crystal & symmetry & system & theory & remark & electron effective mass m* [m₀] & measured \\
\hline
Ba$_{8}$Ti$_{3}$Nb$_{4}$O$_{24}$ (barium titanium niobium oxide) & P$\bar{3}$m1, trigonal & carriers: electrons & HSE06 with spin-orbit coupling where it matters, over all directions & - & 1.60 & - \\
2H-silicon carbide & - & - & r2SCAN, without spin-orbit coupling, over all directions & - & 0.36 & SiC (α, wurtzite, P63mc): electron mass = 0.6 m_e \\
Ca$_{2}$V$_{2}$O$_{7}$ (calcium pyrovanadate) & P$\bar{1}$, triclinic & - & HSE06 with spin-orbit coupling where it matters, over all directions & or more & 50.00 & - \\
AlGeTe$_{3}$ & P$\bar{3}$1m, trigonal & carriers: electrons & HSE06 with spin-orbit coupling where it matters, over all directions & - & 0.45 & - \\
Ba(BrO$_{3}$)$_{2}$ (barium bromate) & C2/c, monoclinic & - & HSE06 with spin-orbit coupling where it matters, over all directions & - & 1.49 & - \\
Sr$_{3}$Zr$_{2}$O$_{7}$ (strontium zirconium oxide) & I4/mmm, tetragonal & - & HSE06 with spin-orbit coupling where it matters, over all directions & - & 0.54 & - \\
orthorhombic silver chromate & - & - & HSE06 with spin-orbit coupling where it matters, over all directions & - & 4.45 & - \\
liberite (lithium beryllium silicate) & - & - & r2SCAN+rVV10 & - & 0.57 & - \\